Simulation summary

At the r2SCAN+rVV10, calibrated level, Sn$_2$CuSb$_3$ [R3m, rhombohedral] (element: Sn) shows an isomer shift of ¹¹⁹Sn of 2.49 mm/s.
At the r2SCAN+rVV10, calibrated level, Na2HgSnS4 [I-4] (element: Sn) shows an isomer shift of ¹¹⁹Sn of 1.28 mm/s.